DFT results

Task: estimate the r²SCAN+rVV10 result for an In atom (in C2H6In; bonded to 2 C, and to 2 Si and 2 Ti of the surface) of reacted InMe3 (split into C2H6In (on Si and Ti) and CH3 (on Si)) on bare C54-TiSi2(001) (coverage 0.64 per nm²) (remark: the thin slab distorts; the surface is metastable, as it has a lower form; other products may be lower).
Answer: shortest bond length In-C 2.16 Å, longest bond length In-C 2.28 Å, shortest bond length In-Si (to the surface) 2.63 Å, longest bond length In-Si (to the surface) 2.65 Å, shortest bond length In-Ti (to the surface) 2.97 Å and longest bond length In-Ti (to the surface) 3.29 Å

Task: estimate the r²SCAN+rVV10 result for an In atom (in C2H6In; bonded to 2 C, and to O and Ge of the surface) of reacted InMe3 (split into C2H6In (on Ge and O) and CH3 (on Si)) on dimer-reconstructed Si0.5Ge0.5(100) bearing OH on Si and H on Ge in all dimers, in an alternating left-right pattern along the row (adsorption density 0.82 nm⁻²) (remark: one random arrangement of the alloy; other products may be lower).
Answer: shortest bond length In-C 2.17 Å, longest bond length In-C 2.18 Å, bond length In-O (to the surface) 2.43 Å, bond length In-Ge (to the surface) 2.67 Å and height above the adsorbate-free surface's top heavy atom 1.0 Å

Task: estimate the r²SCAN+rVV10 result for an In atom (in C2H6In; bonded to 2 C, and to O of the surface) of reacted InMe3 (split into C2H6In (on O) and CH3 (on Si)) on dried a-SiO2 with strained, exposed Si atoms and 1.4 free OH groups per nm² (adsorption density 0.69 nm⁻²) (remark: one small patch, and a learned potential made the glass; the surface is metastable, as it has a lower form; other products may be lower).
Answer: shortest bond length In-C 2.13 Å, longest bond length In-C 2.14 Å, bond length In-O (to the surface) 2.04 Å and height above the adsorbate-free surface's top heavy atom 0.8 Å

Task: estimate the r²SCAN+rVV10 result for an In atom (bonded to 3 C, and to 3 Cu of the surface) of intact adsorbed InMe3 on bare Cu(111) (coverage 1.14 per nm²) (remark: at best metastable, as a reacted form is lower).
Answer: shortest bond length In-C 2.21 Å, longest bond length In-C 2.22 Å, shortest bond length In-Cu (to the surface) 2.81 Å, longest bond length In-Cu (to the surface) 2.82 Å and height above the adsorbate-free surface's top heavy atom 2.4 Å